Calculated properties

PBE+rVV10L gives a freestanding sheet of NbSeTe (space group P6$_3$mc) (5 ML) a density of states within about 0.2 eV of the Fermi level of 1.014 states/eV per atom.

PBEsol predicts that a (010) film of NiSi (about 10 Å thick, with Co for the outermost Ni) has a density of states within about 0.2 eV of the Fermi level of 0.412 states/eV per atom, a spin polarisation near the Fermi level of -31.19 % and a largest spin moment on one atom of 0.296 μB.